A Si atom (in C7H9O2Si; bonded to 2 O and C, and to O of the surface) of the adsorbed product of the step O-SiPh(OMe)2* + H2O → O-SiPh(OH)(OMe)* + MeOH (earlier: SiPh(OMe)3 binds at O-H and loses OMe as MeOH) on α-cristobalite SiO₂ (101) with silanol number α_OH = 4.9 nm⁻² (single silanols) (θ = 0.61 nm⁻²) was studied in r²SCAN+rVV10 (remark: the product may have lower forms), where its internuclear distance of the silicon-oxygen bond equals 1.64 Å, its internuclear distance of the silicon-carbon bond equals 1.84 Å, its silicon–oxygen bond distance to the surface equals 1.62 Å and its height above the topmost non-hydrogen atom of the adsorbate-free surface equals 1.1 Å.